## Mo2SSe2Te (space group P3m1), at p = 4 GPa
PBE+D3(BJ) results
ΔV/V_0: -6.020 %

## WMoP2Br2 (space group P-6m2), at 1 GPa
PBE+D3(BJ) results
ΔV/V_0: -1.333 %

## In2AlGaAs4 (space group P3m1), at 1.5 GPa
GGA-PBEsol results
ΔV/V_0: -2.322 %

## Al4As3Sb (space group R3m), at 2 GPa
GGA-PBE results
ΔV/V_0: -3.009 %

## h-BN, at p = 3 GPa
r²SCAN+rVV10 results
ΔV/V_0: -5.764 %

## Zn2SnGeO6 (space group R3), at p = 8 GPa
GGA-PBE results
ΔV/V_0: -4.706 %

## Ta2CrN3 (space group P-62m), at p = 6 GPa
GGA-PBEsol results
ΔV/V_0: -1.785 %

## ZrTiO4 (space group P-4m2), at p = 2 GPa
GGA-PBE results
ΔV/V_0: -1.325 %

## InAgSi2O6 (space group I-42m), at p = 8 GPa
GGA-PBE results
ΔV/V_0: -3.356 %

## LiYZn6P5 (space group I4mm), at p = 0.5 GPa
PBE+D3(BJ) results
ΔV/V_0: -1.048 %

## Hf2Ti2C3N (space group R3m), at p = 6 GPa
GGA-PBE results
ΔV/V_0: -2.315 %

## Na2PtO6 (space group R-3), at p = 3 GPa
GGA-PBE results
ΔV/V_0: -4.335 %

## GeSiO4 (space group P63), at 3 GPa
GGA-PBE results
ΔV/V_0: -6.478 %

## PbHgSSe (space group R3m), at 3 GPa
rev-vdW-DF2 results
ΔV/V_0: -6.928 %

## CsW3O9 (space group P6/mmm), at p = 5 GPa
GGA-PBEsol results
ΔV/V_0: -2.543 %

## wurtzite GeC (space group P63mc), at 3 GPa
GGA-PBEsol results
ΔV/V_0: -1.546 %

## BaZnVO4 (space group I4mm), at p = 2.5 GPa
LDA results
ΔV/V_0: -2.493 %

## calcite CaCO3 (space group R-3c), at p = 4 GPa
GGA-PBEsol results
ΔV/V_0: -4.588 %

## GdBi2O4I (space group P4/mmm), at p = 2 GPa
GGA-PBEsol results
ΔV/V_0: -2.823 %

## LaLuAl2O6 (space group P4/mmm), at p = 10 GPa
r²SCAN results
ΔV/V_0: -4.080 %

## AlNbO4 (space group P-4m2), at p = 5 GPa
GGA-PBE results
ΔV/V_0: -2.730 %

## Mn3FeGe4 (space group R3), at p = 6 GPa
GGA-PBE results
ΔV/V_0: -3.564 %

## Fe5Pt3Ni2 (space group P4/mmm), at p = 5 GPa
GGA-PBEsol results
ΔV/V_0: -2.134 %

## InScAsI (space group P-6m2), at p = 1 GPa
rev-vdW-DF2 results
ΔV/V_0: -6.711 %

## Al4C2Ge (space group R3m), at 12 GPa
LDA results
ΔV/V_0: -10.06 %

## LaYO3 (space group P3m1), at p = 20 GPa
GGA-PBEsol results
ΔV/V_0: -11.47 %

## CrNbS4 (space group P-6m2), at 4 GPa
rVV10 results
remark: doubtful
ΔV/V_0: -6.622 %

## GeSnSSe (space group R3m), at 2 GPa
GGA-PBEsol results
ΔV/V_0: -3.629 %

## Mg4Zn3O7 (space group R3m), at p = 8 GPa
GGA-PBE results
ΔV/V_0: -4.491 %

## PbAl2ZrO6 (space group I-42m), at p = 15 GPa
r²SCAN results
ΔV/V_0: -6.207 %

## GePb3 (space group P-4m2), at p = 2 GPa
GGA-PBE results
ΔV/V_0: -5.739 %

## PtNi3Si4 (space group R3), at p = 12 GPa
LDA results
ΔV/V_0: -5.005 %